Computed values

formula, case, functional, remark, "interfacial O–Ir contact density (O in the film, Ir in the electrode) [per nm²]", minimum distance between O in the film and Ir in the electrode [Å], "average O–Ir contact length (O in the film, Ir in the electrode) [Å]", "interfacial Zr–Ir contact density (Zr in the film, Ir in the electrode) [per nm²]", minimum distance between Zr in the film and Ir in the electrode [Å], "average Zr–Ir contact length (Zr in the film, Ir in the electrode) [Å]"
slab of Pca2_1 Hf0.5Zr0.5O2(111) in contact on both sides with the (111) surface of short-circuited iridium electrodes, "6 cation planes thick, ordered alloy, fcc Ir strained to fit the film, abrupt single-domain model, polarization counted from cubic fluorite, with 1/2 O added for each outermost cation at its top interface, polarized away from the top interface, at the interface that the polarization points toward", r2SCAN+rVV10, not checked against measurements, 6.6, 2.03, 2.08, 15.5, 2.91, 3.34